Calculated properties

1. Ni6GaB2 (Immm): r2SCAN meta-GGA smallest boron–boron separation d_min 1.81 Å, first-neighbor distance r(Ni–B) 2.00 Å, first-neighbor distance r(Ni–Ga) 2.32 Å
2. CsV2P5O16 (No. 7): r2SCAN+U shifted to the HSE06 gap threshold energy for direct absorption of 1 per micrometer 3.41 eV, calculated absorption onset energy minus bandgap 0.11 eV, threshold energy for direct absorption of 10 per micrometer 5.69 eV, direct-transition absorption coefficient α(589 nm) 0.00 per μm, photovoltaic efficiency limit of a 0.5 μm film from direct optical transitions 1.4 %
3. V5FeIr4 (No. 123): r2SCAN meta-GGA average V Bader charge 1.12 e, average Fe Bader charge -0.73 e, average Ir Bader charge -1.22 e
4. ScI3 (scandium(III) iodide) (No. 148): r2SCAN+rVV10 ab-plane hole mass 1.6 m_e, hole effective mass along c 0.72 m_e
5. Co2GeP (No. 14): r2SCAN meta-GGA enthalpy of formation -0.38 eV/atom
6. Ba2GeN (No. 62): r2SCAN+rVV10 (remark: metallic, and in good metals electrons carry most of the heat) B/G ratio 1.80, compressional wave velocity 3.54 km/s, transverse sound velocity 2.00 km/s, average acoustic velocity 2.22 km/s, Debye characteristic temperature 219 K, glass limit of κ_lat 0.46 W/mK
7. Np2H2TeS (No. 164): r2SCAN meta-GGA magnitude of ms(Np) with SOC 3.20 μB
8. CrVO3 (No. 1): r2SCAN+U energy above the ground-state hull 7 meV per atom, crystallographic density Dx 5.05 g/cm3
9. Ca8Sb5S (No. 82): r2SCAN+rVV10 plasma frequency 1.61 eV, root mean square (RMS) electron velocity on the Fermi surface 2.47 ×10⁵ m/s, ρ0λ product 50.7 ×10⁻¹⁶ Ω m², lowest plasma frequency ωp 1.60 eV, maximum plasma frequency 1.62 eV, figure of merit ρλ along the optimal transport axis 49.8 ×10⁻¹⁶ Ω m²
10. Y3Rh2 (No. 127): r2SCAN meta-GGA electronic density of states at the Fermi level N(EF) 0.58 per eV per atom
11. LiSrSmS3 (No. 12): r2SCAN meta-GGA energy spacing of the two uppermost valence bands 0.08 eV
12. RaMnP2O7 (No. 2): r2SCAN+U stiffness coefficient c24 2.1 GPa, stiffness coefficient c25 10.2 GPa, stiffness coefficient c26 2.6 GPa, stiffness coefficient c34 1.0 GPa, stiffness coefficient c35 -7.7 GPa, stiffness coefficient c36 6.0 GPa
13. CH7NO (No. 61): r2SCAN+rVV10 first-neighbor distance r(H–N) 1.02 Å, first-neighbor distance r(H–O) 1.02 Å, first-neighbor distance r(C–H) 1.09 Å
14. K2AgLaCl6 (No. 14): r2SCAN+rVV10 enthalpy of formation -2.17 eV/atom
15. BaPd3In5 (No. 63): r2SCAN meta-GGA electronic density of states at the Fermi level N(EF) 0.42 per eV per atom
16. EuInCl3 (No. 63): r2SCAN+rVV10 shifted to the HSE06 gap n(0) 1.91, clamped-ion dielectric permittivity ε(∞) 3.64, optical constant n at 589 nm 1.99, birefringence in the long-wavelength limit 0.042, birefringence at 589 nm 0.071, threshold energy for direct absorption of 1 per micrometer 2.44 eV
17. Ti2Nb (Pmmn): r2SCAN meta-GGA enthalpy of formation 0.08 eV/atom
18. Au3Sb2Te2 (No. 2): r2SCAN+rVV10 electronic density of states at the Fermi level N(EF) 0.29 per eV per atom
19. Na2CoAuO4 (No. 38): r2SCAN+U calculated Eg^dir 2.16 eV, bandgap calculated with spin–orbit coupling (SOC) 2.07 eV
20. CaLa2O2 (No. 139): r2SCAN+rVV10 resistivity–mean free path product along the worst axis 75.7 ×10⁻¹⁶ Ω m², spin polarization P of the electric current -24 %
21. Ac3RhSe2 (Immm): r2SCAN+rVV10 Fermi-level density of states g(EF) in the presence of SOC 0.64 per eV per atom
22. TiRhIrCu (No. 216), 193Ir Mössbauer effect: r2SCAN meta-GGA isomer shift at Ir nuclei with respect to a metallic Ir absorber 0.53 mm/s, Mössbauer quadrupole splitting of iridium 0.00 mm/s
23. Cs2TlVI6 (No. 12): r2SCAN+U+rVV10 hole effective mass perpendicular to the bc plane 3.7 m_e, b-axis hole mass mh,b 4.1 m_e, hole effective mass along c 7.5 m_e
24. Rb2BaCeS4 (No. 74): r2SCAN+rVV10 electron effective mass m* 23.00 m_e